We ran r2SCAN meta-GGA on Mo (bcc) sigma-5 (210)[001] symmetric tilt boundary containing B (most stable site, solute coverage of 1 atom per 0.89 nm²) and found that its nearest Mo neighbour distance from the B solute is 2.31 Å, its B solute charge from Bader analysis is -1.04 e and its site volume of the B solute from Voronoi tessellation is 11.2 Å^3.